Simulation summary

indium zinc oxide (amorphous, 1 In per 1 Zn), without defects / LAK ΔSCF on r2SCAN geometries (remark: such values missed their lab check; a learned potential made the glass) / change in the mean binding-energy difference O 1s less Zn 2p (relative to crystalline ZnO, highest of 4 quenched samples): -0.44 eV / 1-standard-deviation spread of the change in the mean oxygen 1s minus zinc 2p binding energy difference over 4 quenched samples: 0.06 eV